{"compound": "SiO₂ (amorphous, 4.1 surface OH per nm²)", "system": "Zr atom (in C6H16N2Zr; bonded to 2 N, and to 2 O of the surface) of the adsorbed product of the step O-H* + O-Zr(NEtMe)3* → (O)2Zr(NEtMe)2* + HNEtMe (earlier: Zr(NEtMe)4 binds at O-H and loses NEtMe as HNEtMe), coverage = 0.69/nm2", "method": "HSE06 ΔSCF on r²SCAN+rVV10 geometries", "remark": "not checked against measurements; one small patch, and a learned potential made the glass; the surface is metastable, as it has a lower form; the product may have lower forms; less sure for a transition metal in a compound", "core-level Zr 3d5/2 binding-energy shift (relative to Zr bonded to 4 N in gaseous Zr(NEtMe)4) [eV]": 1.53}
{"compound": "amorphous phase of In-Ga-Zn-O with 3:1:1 cation stoichiometry", "system": "In atom (bonded to 5 O at 2.09 to 2.17 Å) (the higher in coupling of 2 such), sample 8, generated by quenching, no defect introduced", "method": "LAK on r²SCAN geometries", "remark": "such values missed their lab check, which had only other elements; a learned potential made the glass", "quadrupole coupling C_Q of ¹¹⁵In [MHz]": 234}
{"compound": "nitrided Si(001)/SiO₂ stack", "system": "Si atom (bonded to 2 N at 1.71 to 1.72 Å and 2 Si at 2.32 to 2.37 Å; bonded to the added N; 1.3 Å into the Si from the interface) at a regular Si-Si bond with added N (charge -1; 1.0 Å into the Si from the interface) in a stack", "method": "r²SCAN ΔSCF on HSE06 geometries", "remark": "atoms' shifts narrowly missed their lab check; one small model of the interface; the frozen core made Si's shifts 12% too large in test molecules", "core-level Si 2p binding-energy shift (relative to the mean line inside the Si without the defect) [eV]": 0.27}
{"compound": "the reaction CH3NC(CH3)N* → CH3CNCH3* + N* on Ni/Si-terminated NiSi(010) (axes b < a < c)", "method": "rev-vdW-DF2", "remark": "this method missed its lab check", "activation barrier from the adsorbed reactant [eV]": 0.99}
{"compound": "intergranular diffusion of oxygen along the Σ5(310)[001] symmetrical tilt boundary of bcc tungsten", "method": "DFT (PBEsol)", "remark": "the same calculation in r2SCAN missed its lab check", "activation energy including any defect formation (along [001]) [eV]": 0.90, "activation energy including any defect formation (along [1-30]) [eV]": 1.45, "activation energy in the easiest direction minus the bulk's [eV]": 0.70, "activation energy in the easiest direction minus the bulk's, plus the segregation energy [eV]": -1.96}
{"compound": "an O vacancy with added 2 F near the interface of amorphous Al2O3 on amorphous SiO2", "system": "0.6 Å into the amorphous Al2O3 from interface 1", "method": "DFT (r2SCAN)", "remark": "one site in one model; a lower structure may be missing; not checked against measurements", "binding energy (positive if bound) relative to 2 separate atoms of interstitial F 4.7 Å into the amorphous SiO2 (Fermi level at the VBM of amorphous Al2O3) [eV]": 6.10}
{"compound": "isolated Bi(ads) at step B (triangular microfacet) of Ti(0001)", "method": "transition-state theory on r²SCAN+rVV10 with PBEsol's prefactor", "remark": "this method missed its lab check on barriers; the prefactor is assumed, and may be tenfold off", "rate per path of descending the step by exchange (25 °C) [s⁻¹]": 6.4e+08, "rate per path of descending the step by exchange (100 °C) [s⁻¹]": 2.8e+09, "rate per path of descending the step by exchange (250 °C) [s⁻¹]": 1.5e+10, "rate per path of descending the step by exchange (400 °C) [s⁻¹]": 3.8e+10}
{"compound": "4H-SiC", "space_group": "P63mc", "system": "B on C's site next to Mg on Si's site, 4H polytype, charge -1, on the C site with 4 Si at 1.89 Å and the Si site with 4 C at 1.89 to 1.90 Å, atom: B with 3 Si at 1.91 to 1.92 Å and 1 Mg at 2.31 Å, part of the defect", "method": "HSE06 ΔSCF on r²SCAN geometries", "remark": "such values missed their lab check, which had only other elements", "core-level B 1s binding-energy shift (relative to B on Si's site at charge -1) [eV]": -1.87}
{"compound": "reaction Ni(dmap)2* → Ni(CH3N(CH3)CH2C(CH3)O)(dmap)* + H* on Al-terminated NiAl(100)", "system": "dmap: 1-dimethylamino-2-propoxide", "method": "r²SCAN+rVV10//rev-vdW-DF2", "remark": "this method puts whole depositions too far uphill; a bond is so stretched that an adsorbate may be little more than its pieces; close to its periodic image, so may depend on the cell's size", "reaction energy (each species adsorbed separately) [eV]": 0.02}
{"compound": "one gallium atom replacing a host atom 1.7 Å beneath the (100) face of ferromagnetic nickel", "method": "rev-vdW-DF2", "height of Ga above the clean surface's top atoms [Å]": -1.68, "displacement of Ga from the lattice site [Å]": 0.01, "distance from Ga to the nearest Ni [Å]": 2.47, "Bader charge of Ga [e]": 0.46, "change in the slab's magnetic moment [μB]": -2.4, "largest displacement of a host atom [Å]": 0.05}
{"compound": "C-type Sc₂O₃", "system": "Al–F defect pair (AlSc–FO), charge +1, on the Sc site with 6 O at 2.12 Å, atom: F with 3 Sc at 2.16 to 2.27 Å, 1 Al at 2.29 Å and 5 O at 2.60 to 2.75 Å, part of the defect", "method": "PBEsol ΔSCF on r²SCAN geometries", "remark": "such values missed their lab check, which had only other elements", "core-level F 1s binding-energy shift (relative to F on O's site at charge +1) [eV]": -0.27}
{"compound": "step in which adsorbed CHCCH(O)CHCCH and adsorbed O react to give adsorbed CHCCHCH(O)CC and adsorbed OH on Rh(100)", "method": "optB88-vdW//rev-vdW-DF2", "remark": "not checked against measurements", "reaction energy (each species adsorbed separately) [eV]": 0.24}